DFT results

| compound | system | theory | remark | result |
|---|---|---|---|---|
| amorphous InGaZnO_x (In/Ga/Zn molar ratio 1/1/4) | Zn atom (bonded to 4 O; 3.16 Å from the defect) at interstitial H (charge +1; as a hydroxyl; nearest metals Zn at 2.3 Å, Ga at 2.4 Å, Ga at 2.7 Å, Zn at 2.8 Å and Zn at 3.2 Å) | LAK on r2SCAN geometries | such values missed their lab check; a learned potential made the glass; includes a lasting rearrangement of the glass | ⁶⁷Zn quadrupolar coupling constant C_Q 23.0 MHz |
| As1 Ga1 | Sn dopant on a Ga site, defect charge of +1 | HSE06 | - | onsite force constant Φii of the tin atom along any direction 11.8 eV/Å² |
| the gas-phase reaction Al(CH2tBu)Cl2 → AlCl2 + CH2tBu | - | PBE0-D3(BJ) | not checked against measurements | BDE at 298 K 322.1 kJ/mol; entropy of reaction at 298 K and 1 bar 188 J/(mol K) |
| PF3* on Ru/Si-terminated RuSi(110) (CsCl-type) | in-plane cell area 0.97 nm² | harmonic free energies on optB88-vdW//rev-vdW-DF2 | not checked against measurements; rough, and ignores reactions | equilibrium coverage at 200 °C and 10 Pa PF3 4.1 per nm²; equilibrium coverage at 300 °C and 10 Pa PF3 2.1 per nm²; equilibrium coverage at 400 °C and 10 Pa PF3 0.0 per nm² |